First-principles data

Crystal, Space group, Functional, Result
C₅H₉NOS, "P2₁/c, monoclinic", r2SCAN+rVV10 shifted to the HSE06 gap, RI at 589 nm (almost normal to the bc plane) 1.59; refractive index n along [010] at λ = 589 nm 1.65; 589 nm refractive index for polarization 7° off the c-axis 1.82
Sc₃Au₂Zn₂, "Cmmm, orthorhombic", DFT (r2SCAN), volume per atom 18.3 A^3/atom